ordered Si0.1Ge0.9 [I-4m2, no. 119], +1.6% uniaxial strain parallel to [110] | GGA-PBEsol | lowest optical-branch frequency at the BZ center (negative for an imaginary mode): 61.13 cm^-1